Simulation summary

Task: estimate the ωB97M-V with measured sublimation enthalpies result for the reaction Ru(CH2CHCHCH2)(PhEt)(g) + 2 (CH3)3CNH2(g) → Ru(s) + 9 C2H4(g) + 2 HCN(g) (PhEt: ethylbenzene) (remark: this method missed its lab check).
Answer: enthalpy change of the reaction at 298 K 7.96 eV

Q: What does r²SCAN with half a core hole give for an O atom (neighbours Ga at 1.86 Å (which has 4 O), Ga at 1.86 Å (4 O), Zn at 2.06 Å (4 O); 2.3 Å from the defect) at an O vacancy (charge +2; the missing O was bonded to 1 In, 1 Ga and 1 Zn; nearest metals Ga at 2.3 Å, Zn at 2.4 Å, In at 2.5 Å, Ga at 2.7 Å and Zn at 3.2 Å) in amorphous phase of In-Ga-Zn-O with 1:3:6 cation stoichiometry (1 eV broadening, energies calibrated against the measured ZnO peak) (remark: not checked against measurements; a learned potential made the glass)?
A: The maximum cross-section σ_max of the 1st of 5 O K-edge absorption peaks is 0.96 Mb, the σ_abs at O K-edge peak 2 of 5 is 0.94 Mb, the O K-edge NEXAFS cross section at the 3rd of 5 maxima is 0.86 Mb, the O K-edge absorption cross section at the 4th of 5 peaks is 0.70 Mb and the O K-edge absorption cross section at the 5th of 5 peaks is 0.45 Mb.

Q: What does RPBE on r²SCAN geometries give for a silver-on-cobalt substitution in cubic CoSi2 (Fm-3m, no. 225) (remark: not checked against measurements)?
A: The dissolution energy of Ag with elemental bulk Ag and Co as reference states is 2.85 eV.

Q: What does r²SCAN + T-matrix and Boltzmann transport give for an iron interstitial in zincblende SiC (charge state +2, free-carrier scattering neglected, defect concentration 1 × 10²⁰ cm⁻³) (remark: this method missed its lab check on dopants that give free carriers; the defect's scattering is probably a little low; may not be converged in the phonon mesh)?
A: The LTC at room temperature with the defect modelled as massless and altering only the interatomic force constants is 349 W/(m K).

Task: estimate the optB88-vdW on rev-vdW-DF2 geometries result for an ordered monolayer of the carboxylic acid C5H10O2 (R-COOH → RCOO* + H*, R = butyl, H* on a surface anion) on pristine anatase TiO2(101) (surface density 5.17 molecules per nm², 2 in each cell) (remark: this kind of calculation missed its lab check; such changes were mostly too negative; protons moved, so the layer isn't quite the equation's product).
Answer: Φ_coated − Φ_uncoated (step in E_vac at zero band bending) -1.55 eV

Task: estimate the r²SCAN-D4//PBE0-D3(BJ) result for the gas-phase reaction Al(CH2CHCH2)I2 → AlI2 + CH2CHCH2 (remark: not checked against measurements).
Answer: reaction enthalpy Δ_rH at T = 298 K 233.8 kJ/mol

Q: What does r²SCAN+rVV10 give for polar orthorhombic (Pca21) Hf0.5Zr0.5O2 with La on 6.25% of the cation sites and compensating vacancies on 1.56% of the O sites (clamped to the polar phase's (001) plane at +2% biaxial strain, in its own lowest orientation, one quasi-random Hf15Zr15La2O63 cell) (remark: not checked against measurements)?
A: The relative energy with respect to the ferroelectric Pca2_1 film is -14.9 meV per formula unit.

Task: estimate the LDA on r²SCAN+rVV10 geometries result for a freestanding Hf0.5Zr0.5O2 membrane with (111) faces and 2 cation layers, derived from the polar oIII polymorph (Pca2_1) (c-axis polarization, alternating hafnium and zirconium planes, uptake of 1 OH⁻ per 45 Å² on the positive face and as many H⁺ on the negative face) (remark: not checked against measurements; sensitive to the arrangement of H).
Answer: vacuum level (VL) offset of the +P face with respect to the −P face 0.37 eV

Task: estimate the r²SCAN+rVV10 on rev-vdW-DF2 geometries result for an ordered monolayer of the phosphonic acid C12H27O3P (R-PO(OH)2 → RPO3H* + ½ H2, R = dodecyl) on unmodified molybdenum (110) (surface density 4.09 molecules per nm², 2 in each cell) (remark: this kind of calculation missed its lab check; such changes were mostly too negative).
Answer: work function difference (coated minus uncoated) -2.61 eV

Task: estimate the transition-state theory on r²SCAN+rVV10 result for the reaction [C4H10N]* + Hf(NMe2)4 → NMe2* + [C4H10N]Hf(NMe2)3 (Hf(NMe2)4 = tetrakis(dimethylamido)hafnium) at a full inhibitor layer of butylamine (bound by BuNH2 → C4H10N* + ½ H2; 6.1 per nm²) on bare W(110) slab (1.48 nm² periodic slab, gas held at 10 Pa) (remark: not checked against measurements; an inhibitor lifts off the surface, over an unknown barrier; from a constrained structure, not a true saddle; the final products' energy is unknown; with estimated vibrations).
Answer: log₁₀ of the net reaction rate per surface site (s⁻¹) at 150 °C, side reactions ignored -88.8, log₁₀ of the net reaction rate per surface site (s⁻¹) at 250 °C, side reactions ignored -73.1 and log₁₀ of the net reaction rate per surface site (s⁻¹) at 350 °C, side reactions ignored -62.4

Task: estimate the B2GP-PLYP-D3(BJ)//ωB97X-D3(BJ) result for the gas-phase dissociation AlCpH2 → AlCpH + H (remark: not checked against measurements).
Answer: bond dissociation energy (BDE) at 0 K 3.27 eV

Task: estimate the optB88-vdW//rev-vdW-DF2 result for the reaction cyclo[C(CH2CH3)(SiCl)CHCHCHCH]* → cyclo[C(CH2CH3)(Si)CHCHCHCH]* + Cl* on Ni/Si-terminated NiSi(010) (axes b < a < c) (remark: not checked against measurements).
Answer: energy change of the surface reaction, each species adsorbed on its own 0.04 eV

Task: estimate the LC-ωPBE-D3(BJ)/SMD//B3LYP-D4 with no outer waters result for the aqueous half-reaction [SbOF2(OH)3]²⁻ + 2 H⁺ + 2 e⁻ ⇌ [SbF2(OH)3]²⁻ + H2O (remark: the same calculation in ωB97M-V/SMD missed its lab check; the method's mean absolute error on like measurements is 0.44 V).
Answer: standard reduction potential on the SHE scale 0.36 V

Q: What does r²SCAN+rVV10 give for vacancy-compensated 12.5 cation% Al-doped HfO2 in the polar Pca21 structure (3.12% of O sites vacant, dopants grouped on neighbouring cation sites) (Pbcm-mediated uniform switching, O displaced through the metal planes, Hf28Al4O62 supercell, no external stress)?
A: The saddle-point volume per cation site is 31.70 Å³ and the computed band gap E_g (at the transition state) is 4.13 eV.

Task: estimate the scalar-relativistic r²SCAN result for an isolated neutral Si–Mo atom pair (most stable electronic state found within the spin-unrestricted approach).
Answer: ⟨S**2⟩ at r = 0.5 Å 0.00, ⟨S**2⟩ at r = 0.6 Å 0.00, ⟨S**2⟩ at r = 0.7 Å 0.00, ⟨S**2⟩ at r = 0.8 Å 0.00, ⟨S**2⟩ at r = 0.9 Å 0.00 and ⟨S**2⟩ at r = 1 Å 0.00

Task: estimate the ωB97M-V//ωB97X-D3(BJ) result for the gas-phase dissociative ionization e⁻ + NiI2 → NiI + I⁺ + 2 e⁻ (remark: not checked against measurements; includes a large, rough spin-orbit shift).
Answer: E_th (thermochemical, 0 K) 12.55 eV